{"formula": "CdSiP₁.₂₅As₀.₇₅", "sg": "I4̄2d, tetragonal", "case": "random-alloy phase", "xc": "HSE", "calculated band gap [eV]": 1.85}
{"formula": "O1 Zn1", "case": "N-H pair (N_O–Hᵢ)", "xc": "HSE", "remark": "N_O–H_i(+4) may not be converged", "metastable transition level above valence band (+4/+3) [eV]": 0.06, "metastable transition level below conduction band (+4/+3) [eV]": 2.47}
{"formula": "Al9 Ca2 Ir3", "sg": "Cmcm, orthorhombic", "case": "neutral Ir vacancy (V_Ir), 4a site (0, 0, 0), Ir-rich conditions", "xc": "r²SCAN", "formation energy [eV]": 4.26}
{"formula": "Ag1 Cu1 Ga2 O4(101̄0) surface", "sg": "P6̄m2, hexagonal", "case": "top layer CuO₂, then 2 Ga and, on the other side, top layer AgO₂, then 2 Ga", "xc": "r²SCAN", "mean surface energy [J/m²]": 0.88, "filled surface states above valence top [eV]": 0.21, "mean tensile surface stress averaged over directions [N/m]": 1.7}
{"formula": "ordered Ge₀.₄₃₇₅Si₀.₅₆₂₅(12̄0) surface", "sg": "P1, triclinic", "case": "top layer Ge₄Si₄, then Ge₃Si₅", "xc": "r²SCAN", "work function [eV]": 4.73}
{"formula": "S1 Se1 Ta1", "sg": "P3m1, trigonal", "xc": "r2SCAN+rVV10", "formation energy [eV/atom]": -1.04}
{"formula": "Al1 C3 Ta4(101̄1) surface", "sg": "P6₃/mmc, hexagonal", "case": "top layer TaAl (out of TaAlC), then Ta, C, TaC (out of Ta₂C) and C and, on the other side, top layer Ta (out of Ta₂C), then Ta, C (out of TaAlC) and C", "xc": "r²SCAN", "mean surface energy [J/m²]": 2.53, "mean tensile surface stress averaged over directions [N/m]": 2.0}
{"formula": "Ge1 O2", "sg": "P3₁21, trigonal", "case": "interstitial Zr (Zrᵢ) diffusion, α-quartz, 4+ charge state", "xc": "HSE", "migration barrier (along [0 0 1]) [eV]": 1.07}